First-principles data

* rhombohedral cesium hexafluorotantalate(V) (R-3m, #166), on the lattice of RbTaF6: HSE06+BSE median energy of optical transitions 12.55 eV
* ZrSn2S4Se2 (Cm), +2.4% uniaxial strain along [010]: r²SCAN+D3(BJ) directional harmonic mean hole mass ⟨1/mh*⟩⁻¹ 1.035 m_0, strain energy Es 4.803 meV per atom, tension-positive uniaxial stress 2.612 GPa
* tetragonal Ag₂AuIn (P4/mmm, #123): r²SCAN mean atomic volume 18 A^3/atom
* rhombohedral Mg₂ZrTiO₆ (R3, #146), +2.4% biaxial strain in the (11-20) plane: r²SCAN mean atomic volume 11 A^3/atom
* cubic Mg₇Sn (Fm-3m, #225), +2% biaxial strain in the (001) plane: SOGGA11 mean atomic volume 25 A^3/atom
* CdHgS2 (Pna21), -0.75% biaxial strain in the (001) plane: mTASK directional harmonic mean hole mass ⟨1/mh*⟩⁻¹ 0.390 m_0
* tetragonal lithium persulfide (I4/mmm, #139): TASK (remark: doubtful) average electron effective mass 1.03 m_0
* rhombohedral BaPdMnGa (R3m, #160): r²SCAN density of states within about 0.2 eV of the Fermi energy 0.339 states/eV per atom, average vF 4.786 10⁵ m/s, spin polarization near the Fermi level 65.27 %, Hill shear modulus 20.08 GPa, E_Hill 53.06 GPa, elastic modulus C11 118.4 GPa